Simulation summary

rock-salt RbBr (Fm-3m); r2SCAN; net magnetic moment μ: 0.00 μB per atom
Cs3SbS3 (P213, #198), (110) facet; r²SCAN+rVV10; surface energy γ: 0.27 J/m2
RbOH (P21/m, #11); r2SCAN; formation energy from the elements: -1.39 eV atom⁻¹; vs experiment: formation enthalpy -418.2 kJ/mol (298.15 K)
MgVO3 (Cmcm, #63); r²SCAN+U+rVV10; formation energy from the elements: -2.72 eV atom⁻¹
CaFe4Al8 (I4/mmm, #139); r²SCAN+DMFT at 600 K with a fixed double counting, paramagnetic; DMFT spectral gap in the paramagnetic state: 0.0 eV
V8MoCr2 (C2/m, #12), (102) facet; r2SCAN; work function φ: 3.74 eV
LuThSe2 (R-3m, #166), (10-14) facet; r2SCAN; surface energy γ: 0.62 J/m2
C1b MnPtSb, (110) facet; r2SCAN; surface energy γ: 1.12 J/m2
V3Si2O8 (P21/c, #14); HSE06; formation energy from the elements: -2.77 eV atom⁻¹
Co2Al9 (P21/c, #14), (11-1) facet, treated as non-magnetic; r2SCAN; surface energy γ: 1.48 J/m2
LiCaFeN2 (C2/m, #12), (20-1) facet; r2SCAN; surface energy γ: 0.66 J/m2
Fe2Co3Al (Cmmm, #65); r2SCAN; net magnetic moment μ: 1.67 μB per atom